[r²SCAN] Si on Hf's site near the interface of HfO2 on Si(001), 3.1 Å into the amorphous HfO2 from interface 1, the upper (001) face of Si against HfO2, at a site bonded to 6 O (remark: one site in one model; shallow levels aren't counted): single stable charge state over the full range of EF in the Si gap = 0.00 e